First-principles data

monoclinic BiSb<sub>3</sub>Se<sub>4</sub>Te<sub>2</sub> (Cm), two-dimensional crystal, 2 layers by r2SCAN+D3(BJ) (remark: doubtful) → electron affinity 4.68 eV